First-principles data

Within r2SCAN with semicore states, an In atom (bonded to 5 O at 2.05 to 2.17 Å) in a-InGaZnO4 at a low density of 5.24 g/cm³ (defect-free, quenched sample 7) (remark: such values missed their lab check, which had only other elements; a learned potential made the glass) is found to have a quadrupole coupling C_Q of ¹¹⁵In of 230 MHz.